Computed values

1. cubic MgCd₃S₄ (P4̄3m, cubic), temperature: 300: Boltzmann equation in PET-MAD, on a structure that the potential relaxed and DFT didn't share of the lattice thermal conductivity that is tunnelling between modes at 300 K by the Boltzmann equation in a learned potential 2.68 %, share of the heat-carrying phonons' scattering that is by four-phonon collisions at 300 K by the Boltzmann equation in a learned potential 21.2 %, free path beyond which half of the heat is carried at 300 K by the Boltzmann equation in a learned potential 143.9 nm, lattice thermal conductivity along a at 300 K by the Boltzmann equation in a learned potential 8.71 W/(m K), lattice thermal conductivity along b at 300 K by the Boltzmann equation in a learned potential 8.71 W/(m K), lattice thermal conductivity along c at 300 K by the Boltzmann equation in a learned potential 8.71 W/(m K)
2. orthorhombic ZrWRe₂N₆ (Amm2, orthorhombic), temperature: 300: Boltzmann equation in PET-MAD, on a structure that the potential relaxed and DFT didn't share of the lattice thermal conductivity that is tunnelling between modes at 300 K by the Boltzmann equation in a learned potential 0.23 %, share of the heat-carrying phonons' scattering that is by four-phonon collisions at 300 K by the Boltzmann equation in a learned potential 3.5 %, free path beyond which half of the heat is carried at 300 K by the Boltzmann equation in a learned potential 90.6 nm, lattice thermal conductivity along a at 300 K by the Boltzmann equation in a learned potential 19.37 W/(m K), lattice thermal conductivity along b at 300 K by the Boltzmann equation in a learned potential 45.80 W/(m K), lattice thermal conductivity along c at 300 K by the Boltzmann equation in a learned potential 46.13 W/(m K)